Simulation summary

| formula | space group | case | method | remark | result |
|---|---|---|---|---|---|
| hydroxylated β-Ga2O3(010), with 5.8 terminal OH and 5.8 bridging OH per nm² | - | C atom (in CHO2; bonded to H and 2 O) of reacted HCOOH (split into CHO2 (on Ga) and H (on O)), coverage 0.73 per nm² | HSE06 ΔSCF on r2SCAN+rVV10 geometries | not checked against measurements; other products may be lower; less sure, as electrons probably drifted into a level that the hole pulls down | shift in carbon 1s binding energy from that of carbon bonded to H and 2 O in HCOOH vapour -1.88 eV |
| OH-terminated α-cristobalite SiO$_2$(101) bearing 4.9 single Si–OH groups per square nanometer | - | C atom (in a molecule with no bond to the surface; bonded to O and Co; one of 6 alike) of intact adsorbed dicobalt hexacarbonyl tert-butylacetylene, coverage 0.61 per nm² | PBEsol ΔSCF on r2SCAN+rVV10 geometries | not checked against measurements; less sure, as electrons probably drifted into a level that the hole pulls down | core-level C 1s binding-energy shift (relative to C bonded to O and Co in gaseous CCTBA, a mean over 6 such atoms) -0.40 eV |
| hydroxylated α-Al$_2$O$_3$(0001) slab carrying 15.3 bridging OH groups per square nanometer of surface | - | C atom (in C9H24HfN3; bonded to 3 H and N; one of 3 alike) of the adsorbed product of the step O-H* + Hf(NEtMe)4 → O-Hf(NEtMe)3* + HNEtMe, coverage 0.73 per nm² | HSE06 ΔSCF on r2SCAN+rVV10 geometries | not checked against measurements; the product may have lower forms | C 1s core-level shift (CLS) vs. C bonded to 3 H and N in gas-phase TEMAH, averaged over 4 such atoms -1.51 eV |
| (2×2)-O_fcc/Ir(111) at θ_O = 0.25 | - | C atom (bonded to 2 H, N and C; C-N 1.39 Å, C-C 1.51 Å) of intact adsorbed SiH3(NEt2), coverage 0.98 per nm² | PBEsol ΔSCF on r2SCAN+rVV10 geometries | not checked against measurements; at best metastable, as a reacted form is lower | core-level C 1s binding-energy shift (relative to C bonded to 2 H, N and C in gaseous SiH3(NEt2), after adding the adsorbate-free surface's work function) -0.83 eV |
| SiO2 on the polar faces of 4H-SiC | - | C atom (bonded to 1 C at 1.47 Å and 3 Si at 1.70 to 1.97 Å; bonded to the added C; 5.5 Å into the 4H-SiC from the interface at the Si face (0001) of 4H-SiC) at interstitial C (charge -2; 6.6 Å into the 4H-SiC from the interface at the Si face (0001) of 4H-SiC) in a stack | PBEsol ΔSCF on HSE06 geometries | atoms' shifts narrowly missed their lab check; one small model of the interface | C 1s BE shift (reference: mean peak position inside defect-free 4H-SiC) -2.33 eV; ΔE$_{init}$(C 1s) relative to the mean binding energy inside defect-free 4H-SiC -2.12 eV; C 1s final-state shift with respect to the mean line in the interior of pristine 4H-SiC -0.21 eV |
| monoclinic HfO2 | P21/c | C on O's site next to S on O's site, charge +2, on the O site with 3 Hf at 2.04 to 2.14 Å, atom: C with 1 O at 1.53 Å, 1 S at 1.84 Å and 2 Hf at 2.16 to 2.30 Å, part of the defect | HSE06 ΔSCF on r2SCAN geometries | such values missed their lab check | C 1s core-level shift with respect to the carbon interstitial in the +4 charge state -7.12 eV |